Ag2 Cl8 Rb1 Tc1 [No. 2] by r2SCAN+rVV10 -> heat of formation -1.09 eV per atom
RbSrIrH6 [F-43m] by r²SCAN -> heat of formation -0.60 eV per atom
B3 Fe1 Ta1 [No. 63] by r²SCAN -> heat of formation -0.53 eV per atom
Co1 Pd5 Ti6 [No. 12] by r²SCAN -> heat of formation -0.48 eV per atom
Pb$_{2}$ZrTiO$_{6}$ (PZT 50/50) [No. 9] by r²SCAN -> heat of formation -2.61 eV per atom
In2CrCl4 [I4/mmm] by r2SCAN+U+rVV10 -> heat of formation -1.08 eV per atom
Al1 Cl5 Cu1 [No. 15] by r2SCAN+rVV10 -> heat of formation -1.32 eV per atom
Ta6Cr3Fe3C2 [Imm2] by r²SCAN -> heat of formation -0.25 eV per atom